Computed values

porous organosilicate glass (SiCOH) with a CH3:Si ratio of 2:3 (Si₂₇C₁₈O₄₅H₅₄ model), reaction Si-CH3 + HF → Si-F + CH4 of one molecule with one Si-CH3 bond, pristine host without the molecule, one typical scissile bond (1.84 Å), target Si bearing 3 O and 1 C, leaving-group C attached to 3 H and 1 Si at 111°, 111° and 111° to the scissile bond by r²SCAN+rVV10 (remark: the glass is a bond-switching model) => net charge on the attacked Si by Bader partitioning 3.15 e, Bader charge q(C) of the leaving atom -0.76 e
silicon (amorphous, hydrogenated, 10 at.% H, cell formula H₁₂Si₁₀₈), reaction Si-Si + H2 → Si-H + H-Si of one molecule with one Si-Si bond, at one 2.43 Å bond picked for a low product, with the attacked Si bonded to 4 Si, and the leaving Si to 4 Si at angles of 62°, 91° and 119° to the bond, in the product by r²SCAN+rVV10 (remark: a learned potential made the glass) => net charge on the attacked Si by Bader partitioning 0.53 e, Bader charge q(Si) of the leaving atom 0.64 e, Bader charge q of the attacking H from the incoming molecule -0.64 e, net Bader charge on the transferring H -0.62 e
OSG (SiCOH) with one methyl group per three Si atoms (modeled as Si₃₀C₁₀O₅₅H₃₀), reaction Si-O + H2O → Si-OH + H-O of one molecule with one Si-O bond, at one 1.63 Å bond picked for a low product, with the attacked Si bonded to 3 O and 1 C, and the leaving O to 2 Si at an angle of 151° to the bond, before the molecule comes by r²SCAN+rVV10 (remark: the glass is a bond-switching model) => net charge on the attacked Si by Bader partitioning 3.15 e, Bader charge q(O) of the leaving atom -1.65 e
a-Si₂N₂O, reaction Si-O + NH3 → Si-NH2 + H-O of one molecule with one Si-O bond, transition state for one representative 1.61 Å bond, attacked Si coordinated to 3 O and 1 N, leaving O coordinated to 2 Si at 122° to that bond by r²SCAN+rVV10 (remark: a learned potential made the glass; the attacked bond doesn't fully break) => net charge on the attacked Si by Bader partitioning 3.20 e, Bader charge q(O) of the leaving atom -1.54 e, Bader charge on the N atom of the molecule -1.56 e, net Bader charge on the transferring H 0.60 e
amorphous silicon oxycarbide with 9% C and no H (modelled as Si42C10O64), reaction Si-O + H2 → Si-H + H-O of one molecule with one Si-O bond, at one 1.63 Å bond picked as typical, with the attacked Si bonded to 4 O, and the leaving O to 2 Si at an angle of 134° to the bond, before the molecule comes by r²SCAN+rVV10 (remark: the glass is a bond-switching model) => net charge on the attacked Si by Bader partitioning 3.26 e, Bader charge q(O) of the leaving atom -1.63 e
a-SiO₂, reaction Si-O + H2S → Si-SH + H-O of one molecule with one Si-O bond, bare site, one Si–O bond (1.64 Å, Si–O–Si angle 128°) chosen for a low-lying TS, with 4 O around the Si to be attacked and 2 Si around the leaving O by r²SCAN+rVV10 (remark: a learned potential made the glass) => net charge on the attacked Si by Bader partitioning 3.26 e, Bader charge q(O) of the leaving atom -1.62 e
organosilicate glass (SiCOH) with CH2 as a quarter of its bridges (modelled as Si32C16O48H32), reaction Si-O + HF → Si-F + H-O of one molecule with one Si-O bond, at one 1.62 Å bond picked for a low transition state, with the attacked Si bonded to 3 O and 1 C, and the leaving O to 2 Si at an angle of 127° to the bond, before the molecule comes by r²SCAN+rVV10 (remark: the glass is a bond-switching model) => net charge on the attacked Si by Bader partitioning 3.15 e, Bader charge q(O) of the leaving atom -1.64 e
a-Si₃N₄, reaction Si-N + H2 → Si-H + H-N of one molecule with one Si-N bond, transition state for attack at the Si of one SiN4 unit, on a typical 1.74 Å bond whose leaving N is shared by 3 Si at 93° and 145° to it by r²SCAN+rVV10 (remark: a learned potential made the glass; other bonds change too; the attacked bond doesn't fully break) => net charge on the attacked Si by Bader partitioning 3.03 e, Bader charge q(N) of the leaving atom -2.14 e, Bader charge q of the attacking H from the incoming molecule -0.57 e, net Bader charge on the transferring H 0.38 e
Si₄₄N₆₂H₂₆ model of a-SiN:H with 20% hydrogen content, reaction Si-N + CH3OH → Si-OCH3 + H-N of one molecule with one Si-N bond, at one 1.76 Å bond picked as typical, with the attacked Si bonded to 4 N, and the leaving N to 1 H and 2 Si at angles of 103° and 121° to the bond, with the molecule beside it, before it reacts by r²SCAN+rVV10 (remark: the glass is a bond-switching model; other bonds change too) => net charge on the attacked Si by Bader partitioning 3.08 e, Bader charge q(N) of the leaving atom -1.91 e, Bader charge on the O atom of the molecule -1.38 e, net Bader charge on the transferring H 0.66 e
a-SiCN:H with 39 at.% H (modeled as Si₃₆N₂₂C₂₈H₅₄), reaction Si-CH3 + H2O → Si-OH + CH4 of one molecule with one Si-CH3 bond, pristine host without the molecule, one typical scissile bond (1.87 Å), target Si bearing 2 N and 2 C, leaving-group C attached to 3 H and 1 Si at 110°, 111° and 113° to the scissile bond by r²SCAN+rVV10 (remark: the glass is a bond-switching model) => net charge on the attacked Si by Bader partitioning 2.95 e, Bader charge q(C) of the leaving atom -0.74 e
glassy phosphosilicate network of composition Si₃₂P₄O₇₄ with 0.125 P atoms per Si, reaction Si-O + H2O → Si-OH + H-O of one molecule with one Si-O bond, in the transition-state structure for one 1.63 Å bond of the attacked SiO4 unit, selected for a low-energy TS, the leaving O bridging 2 Si at an angle of 126° by r²SCAN+rVV10 (remark: the glass is a bond-switching model) => net charge on the attacked Si by Bader partitioning 3.26 e, Bader charge q(O) of the leaving atom -1.56 e, Bader charge on the O atom of the molecule -1.43 e, net Bader charge on the transferring H 0.67 e
amorphous SiBCN with 8% H (modelled as Si28B24N54C8H10), reaction Si-N + NH3 → Si-NH2 + H-N of one molecule with one Si-N bond, at one 1.67 Å bond picked as typical, with the attacked Si bonded to 3 N and 1 C, and the leaving N to 3 Si at angles of 124° and 140° to the bond, at the transition state by r²SCAN+rVV10 (remark: the glass is a bond-switching model; other bonds change too; the attacked bond doesn't fully break) => net charge on the attacked Si by Bader partitioning 2.99 e, Bader charge q(N) of the leaving atom -2.20 e, Bader charge on the N atom of the molecule -1.50 e, net Bader charge on the transferring H 0.48 e